First-principles data

Crystal & Case & Method & Remark & Distance between H and O at the transition state, the shorter of two bonds the reaction forms [Å] & TS bond distance H-O, longer of the two bonds formed in the reaction [Å] & d(Si–O) at the TS (bond formed) [Å] & Transition-state interatomic distance of the O–H bond broken in the reaction, smaller of two values [Å] & TS bond length of the longer of the two O–H bonds that are cleaved [Å] & d(Si–O) at the TS (bond cleaved) [Å] \\
\hline
a-SiO$_{2}$ with 4.1 OH/nm² & reaction O-H* + O-Si(nPr)(OMe)2* → (O)2Si(nPr)(OMe)* + MeOH (later ligand exchange; following O-H* + Si(nPr)(OMe)3 → O-Si(nPr)(OMe)2* + MeOH; the grafted Si is bonded to one O of the surface), 1.45 nm² simulation cell & r2SCAN+rVV10 & one patch of a glass that a learned potential made; the saddle covers only part of the step & 1.20 & 1.29 & 1.93 & 1.14 & 1.17 & 1.80 \\